Computed values

## gas-phase reaction Al(CH3)3 + B(OH)(OSiH3)2 → Al(OB(OSiH3)2)(CH3)2 + CH4, second reactant: a molecular model of boron's hydroxyl; surface modeled: silica
ωB97X-D3(BJ) results
remark: the new group bends back onto the metal, which a surface may not allow
ZPE correction to ΔH_rxn: 0.9 kJ/mol